{"formula": "Sr2PtAu", "sg": "Amm2", "xc": "PET-OMat-S (machine-learned potential)", "formation energy [eV per atom]": -0.81}
{"formula": "CaAu2GeS4", "sg": "I222", "xc": "DD-r2SCANH", "calculated band gap [eV]": 2.41}
{"formula": "Al₅Ir", "sg": "Pmmm, no. 47", "xc": "vdW-DF-cx", "calculated band gap [eV]": 0.00}
{"formula": "CdAg₂Se₄", "sg": "I4₁/a, no. 88", "case": "at 4 gigapascals", "xc": "r2SCAN+rVV10", "remark": "doubtful: the cell's symmetry or starting geometry may have kept it from a lower structure", "density of states within about 0.4 eV of the Fermi level [states/eV per atom]": 0.317}
{"formula": "HfNa₂I₆", "sg": "R3̄, no. 148", "xc": "PET-OMat-S+D3(BJ) (machine-learned potential)", "shear modulus (Hill average) [GPa]": 7.28, "Young's modulus (Hill average) [GPa]": 18.30, "elastic constant C11 [GPa]": 25.64, "elastic constant C12 [GPa]": 9.24, "elastic constant C13 [GPa]": 6.24, "elastic constant C33 [GPa]": 19.66}
{"formula": "ordered In₀.₇₅Al₀.₂₅N", "sg": "P4̄3m, no. 215", "case": "+2% (001) biaxial strain, out-of-plane dimension fixed", "xc": "mTASK", "calculated band gap [eV]": 1.15}
{"formula": "HfCaGeO₅", "sg": "C2/c, no. 15", "case": "+3% (001) biaxial strain, out-of-plane dimension fixed", "xc": "RS-DDH+SOC", "calculated band gap [eV]": 6.34}
{"formula": "MgGa2SeS2Te", "sg": "P1", "xc": "PBEsol+D3(BJ)", "remark": "doubtful", "hole mass (harmonic mean over directions) [m_e]": 0.415}